formula & case & theory & remark & energy relative to AbA Ba stacking [meV per unit cell] \\
\hline
antiparallel bilayer of boron phosphide on MoS2 in AbA Cb stacking & stacking listed bottom to top, anions in uppercase, layers strained to a common in-plane lattice constant & HSE06-D3(BJ) on r²SCAN+rVV10 geometries & not checked against measurements; sensitive to the layer spacing, which this method didn't relax & -36.00 \\